Simulation summary

Crystal	Symmetry	System	Functional	Remark	Result
h-boron nitride	-	Al–Si defect pair ($\mathrm{Al_{B}}$–$\mathrm{Si_{B}}$), at the measured lattice, charge +1, atom: Al with 4 N at 1.75 to 2.09 Å, part of the defect	HSE06 ΔSCF on r2SCAN geometries	such values missed their lab check, which had only other elements	Al 2p core-level binding energy shift relative to substitutional Al on the B site in charge state 0 1.05 eV
bilayer of a-ZrO$_2$ on top of a-Al$_2$O$_3$	-	Al atom (bonded to 4 O at 1.84 to 1.87 Å; 1.7 Å from the defect's centre; 2.7 Å into the amorphous Al2O3 from the interface) at an O vacancy (charge 0; 1.1 Å into the amorphous Al2O3 from the interface) in a stack	PBEsol ΔSCF on HSE06 geometries	atoms' shifts narrowly missed their lab check; one small model of the interface; the frozen core made Al's shifts 12% off in test molecules	ΔBE(Al 2p) vs. the interior mean of defect-free amorphous Al$_2$O$_3$ -0.86 eV; Al 2p binding energy shift due to initial-state effects, relative to the line averaged over the interior of the amorphous Al$_2$O$_3$ before the defect is introduced -0.15 eV; Al 2p CLS, screening part (ref. mean line inside defect-free a-Al$_2$O$_3$) -0.71 eV
amorphous Al$_2$O$_3$ sandwiched between TaN(001) electrodes with 4.8 additional O atoms/nm²	-	Al atom (bonded to 1 F at 1.71 Å and 3 O at 1.75 to 1.79 Å; bonded to the added F; 3.5 Å into the amorphous Al2O3 from the electrode's outer plane) at interstitial F (2.0 Å into the amorphous Al2O3 from the electrode's outer plane) in a stack	r2SCAN ΔSCF	atoms' shifts narrowly missed their lab check; one small model of the interface; the stack has a lower, rebuilt form; the shift's zero is unsure by a few tenths of an eV; the frozen core made Al's shifts 12% off in test molecules	Al 2p core-level shift (CLS) referenced to the average binding energy 3 to 5.5 Å from the metal in amorphous Al$_2$O$_3$ with the defect absent 0.61 eV
diamond-cubic Ge	Fd-3m	Al on Ge's site next to Sb on Ge's site, at the measured lattice, charge 0, atom: Al with 3 Ge at 2.43 Å and 1 Sb at 2.63 Å, part of the defect	PBEsol ΔSCF on r2SCAN geometries	such values missed their lab check, which had only other elements; one k-point can split like atoms by about 0.3 eV	Al 2p core-level binding energy shift relative to substitutional Al on the Ge site in charge state -1 0.41 eV
Al$_2$O$_3$ on (0001)-oriented Al$_{0.25}$Ga$_{0.75}$N	-	Al atom (bonded to 4 O at 1.77 to 1.90 Å and 1 F at 1.96 Å; bonded to the added F; 1.8 Å into the amorphous Al2O3 from the interface at the Ga face (0001) of Al0.25Ga0.75N) at a Ga dangling bond (backed by three N) with added F (charge 0; 0.2 Å into the Al0.25Ga0.75N from the interface at the Ga face (0001) of Al0.25Ga0.75N) in a stack	r2SCAN ΔSCF on HSE06 geometries	atoms' shifts narrowly missed their lab check; one small model of the interface; the glass has partly ordered; the frozen core made Al's shifts 12% off in test molecules	Al 2p core-level shift relative to the same atom in the defect-free structure 0.04 eV
monoclinic HfO2	P21/c	Al on Hf's site next to Zr on Hf's site, charge -1, atom: Al with 6 O at 1.85 to 2.11 Å, part of the defect	HSE06 ΔSCF on r2SCAN geometries	such values missed their lab check, which had only other elements	Al 2p core-level binding energy shift relative to substitutional Al on the Hf site in charge state -1 0.01 eV
rutile titanium dioxide	-	Al–H defect pair ($\mathrm{Al_{Ti}}$–$\mathrm{H_{i}}$), charge 0, atom: Al with 6 O at 1.87 to 1.96 Å, part of the defect	HSE06 ΔSCF on r2SCAN geometries	such values missed their lab check, which had only other elements	Al 2p core-level binding energy shift relative to substitutional Al on the Ti site in charge state -1 0.08 eV
amorphous Al2O3 on β-Ga2O3(-201)	-	Al atom (bonded to 4 O at 1.75 to 1.83 Å; 2.4 Å from the defect's centre; 2.3 Å into the amorphous Al2O3 from the interface) at an O vacancy with added 2 H (charge +2; 0.6 Å into the amorphous Al2O3 from the interface) in a stack	r2SCAN ΔSCF on HSE06 geometries	atoms' shifts narrowly missed their lab check; one small model of the interface; the glass has partly ordered; atoms move off their sites; the frozen core made Al's shifts 12% off in test molecules	ΔBE(Al 2p) vs. the interior mean of defect-free amorphous Al$_2$O$_3$ 1.33 eV
Al$_2$O$_3$ on (001)-oriented Si	-	Al atom (bonded to 5 O at 1.86 to 1.98 Å; 1.8 Å from the defect's centre; 4.8 Å into the amorphous Al2O3 from the interface) at an O vacancy (charge 0; 4.3 Å into the amorphous Al2O3 from the interface) in a stack	HSE06 ΔSCF	atoms' shifts narrowly missed their lab check; one small model of the interface; the frozen core made Al's shifts 12% off in test molecules	Al 2p core-level shift relative to the same atom in the defect-free structure -0.12 eV
zinc-blende ZnS	F$\bar{4}$3m, #216	Al–H defect pair ($\mathrm{Al_{Zn}}$–$\mathrm{H_{i}}$), charge 0, atom: Al with 1 H at 1.64 Å and 4 S at 2.32 to 2.56 Å, part of the defect	HSE06 ΔSCF on r2SCAN geometries	such values missed their lab check, which had only other elements	Al 2p core-level binding energy shift relative to substitutional Al on the Zn site in charge state +1 -1.08 eV
aluminum nitride	-	C–S defect pair ($\mathrm{C_{N}}$–$\mathrm{S_{N}}$), charge 0, atom: Al with 1 C at 1.87 Å, 2 N at 1.87 Å and 1 S at 2.23 Å, 1.9 Å from the defect	PBEsol ΔSCF on r2SCAN geometries	such values missed their lab check, which had only other elements	Al 2p core-level binding energy shift from the defect-free crystal -0.59 eV
ordered Hf$_{0.5}$Zr$_{0.5}$O$_2$	Pc, #7	Al–Y defect pair ($\mathrm{Al_{Hf}}$–$\mathrm{Y_{Hf}}$), polar orthorhombic phase, Hf and Zr in alternate (001) planes, charge -2, atom: Al with 6 O at 1.90 to 2.05 Å, part of the defect	HSE06 ΔSCF on r2SCAN geometries	such values missed their lab check, which had only other elements	Al 2p core-level binding energy shift relative to substitutional Al on the Hf site in charge state -1 -0.26 eV
amorphous Al2O3 on bixbyite In2O3(001)	-	Al atom (bonded to 4 O at 1.72 to 1.90 Å and 1 Cl at 2.43 Å; bonded to the added Cl; 0.8 Å into the amorphous Al2O3 from the interface) at an O vacancy with added Cl (charge +1; 2.1 Å into the amorphous Al2O3 from the interface) in a stack	HSE06 ΔSCF	atoms' shifts narrowly missed their lab check; one small model of the interface; includes a wider rearrangement of the stack; the frozen core made Al's shifts 12% off in test molecules	ΔBE(Al 2p) vs. the interior mean of defect-free amorphous Al$_2$O$_3$ -0.47 eV
cubic Y2O3	Ia-3	Al on Y's site next to a vacancy of O, charge 0, on the Y site with 6 O at 2.25 to 2.33 Å, atom: Al with 3 O at 1.84 to 1.89 Å, part of the defect	r2SCAN ΔSCF	such values missed their lab check, which had only other elements	Al 2p core-level binding energy shift relative to substitutional Al on the Y site in charge state 0 -1.08 eV; initial-state contribution to the Al 2p core-level shift relative to substitutional Al on the Y site in charge state 0 -0.13 eV; Al 2p XPS shift due to final-state effects (referenced to aluminum substituting for yttrium in the 0 charge state) -0.95 eV
bilayer of a-Al$_2$O$_3$ on top of a-InGaZnO$_4$	-	Al atom (bonded to 3 O at 1.71 to 1.75 Å and 1 N at 2.05 Å; bonded to the added N; 2.1 Å into the amorphous Al2O3 from the interface) at an O vacancy with 2 N in place of 2 O beside it (charge +6; 0.1 Å into the amorphous Al2O3 from the interface) in a stack	HSE06 ΔSCF	atoms' shifts narrowly missed their lab check; one small model of the interface; includes a wider rearrangement of the stack; an unsure alignment; atoms move off their sites; the frozen core made Al's shifts 12% off in test molecules	ΔBE(Al 2p) vs. the interior mean of defect-free amorphous Al$_2$O$_3$ 2.72 eV
bilayer of a-HfO$_2$ on top of a-Al$_2$O$_3$	-	Al atom (bonded to 5 O at 1.84 to 1.93 Å; 4.0 Å from the defect's centre; 5.0 Å into the amorphous Al2O3 from the other interface) at interstitial H (charge +1; 4.9 Å into the amorphous Al2O3 from the interface) in a stack	PBEsol ΔSCF on HSE06 geometries	atoms' shifts narrowly missed their lab check; one small model of the interface; the frozen core made Al's shifts 12% off in test molecules	Al 2p core-level shift relative to the same atom in the defect-free structure 0.67 eV; initial-state component of the Al 2p CLS vs. the same atom in the defect-free cell 0.72 eV; final-state (screening) contribution to the Al 2p binding energy shift relative to the same atom in the defect-free structure -0.05 eV